DFT results

Cd3HgTeS3 (Cm, No. 8)
functional: DFT-HSE06
remark: doubtful: it includes the strain energy of another functional's geometry
ΔH_mix relative to Cd3HgTe4 (Cm) and Cd3HgS4 (Cm): 35.05 meV atom⁻¹

Cd3HgTe2S2 (Cm)
functional: DFT-HSE06
remark: doubtful: it includes the strain energy of another functional's geometry
ΔH_mix relative to Cd3HgTe4 (Cm) and Cd3HgS4 (Cm): 53.02 meV atom⁻¹